{"compound": "Mg impurity at the hcp Ru (10-12)[1-210] symmetric tilt GB", "system": "number of solute atoms per unit GB area = 1.46 nm⁻²", "method": "PBEsol", "remark": "the same calculation in r2SCAN missed its lab check", "segregation energy from its most stable site in bulk Ru (negative if bound) (most stable site) [eV]": -0.62}
{"compound": "Si-terminated TiSi(210) (lattice constants b < c < a) with adsorbed CH3C", "method": "RPBE//rev-vdW-DF2", "remark": "the same calculation in rev-vdW-DF2 missed its lab check", "formation energy (against CH4(g) and H2(g)) [eV]": 2.46}